Calculated properties

Within r²SCAN, W substituting for V in NbVP (P31m) (1 in 9) is found to have a lattice constant a of 6.599 Å, a lattice constant c of 3.343 Å, a mean distance from the doped site to its 12 nearest neighbours of 2.741 Å and a change in volume per atom of 0.815 %.